Task: estimate the HSE06 on r2SCAN geometries result for a Ga atom (bonded to 4 O; 3.95 Å from the defect) at interstitial H (charge +1; as a hydroxyl; nearest metals Ga at 2.4 Å, Zn at 2.5 Å, Zn at 2.5 Å, Zn at 2.6 Å and Zn at 2.8 Å) in amorphous Ga-Zn-O with Ga:Zn = 1:2 (remark: such values missed their lab check; a learned potential made the glass; includes a lasting rearrangement of the glass).
Answer: ⁷¹Ga NMR quadrupolar coupling parameter C_Q 26.2 MHz

Task: estimate the r²SCAN result for a Ga atom (bonded to 4 O; 3.66 Å from the defect) at interstitial H (charge +1; as a hydroxyl; nearest metals Ga at 2.4 Å, Zn at 2.8 Å, In at 2.8 Å, In at 3.4 Å and In at 3.5 Å) in amorphous In-Ga-Zn oxide (In:Ga:Zn = 2:3:1) (remark: such values missed their lab check; a learned potential made the glass).
Answer: ⁷¹Ga NMR quadrupolar coupling parameter C_Q 23.6 MHz and EFG tensor asymmetry 0.58

Task: estimate the HSE06 on r2SCAN geometries result for a Ga atom (neighbours O at 1.82, 1.84 and 1.86 Å; H at 1.67 Å; nearest metal Zn at 2.96 Å; 1.67 Å from the defect) at an O vacancy holding one H (charge -1; as H on metal; the missing O was bonded to 1 In, 1 Ga and 2 Zn; nearest metals Ga at 1.9 Å, Zn at 2.0 Å, Zn at 2.3 Å, In at 2.9 Å and Zn at 3.5 Å) in non-crystalline In–Ga–Zn oxide with [In]:[Ga]:[Zn] = 1:3:6 (remark: such values missed their lab check; a learned potential made the glass; it may ionize in a larger cell; metals trap two of the electrons, and in HSE06 such forms are almost never as stable as charge +1).
Answer: ⁷¹Ga NMR quadrupolar coupling parameter C_Q 24.5 MHz and EFG tensor asymmetry 0.10

Q: What does HSE06 on r2SCAN geometries give for a Ga atom (bonded to 4 O; 3.87 Å from the defect) (the higher in coupling of 2 such) at an O vacancy holding one H (charge +1; as H on metal; the missing O was bonded to 2 In and 1 Zn; nearest metals Zn at 1.8 Å, In at 2.1 Å, In at 2.1 Å, Ga at 3.3 Å and Zn at 3.5 Å) in amorphous InGaZnO4 (cooled at 3 K/ps) (remark: such values missed their lab check; a learned potential made the glass)?
A: The ⁷¹Ga NMR quadrupolar coupling parameter C_Q is -10.2 MHz.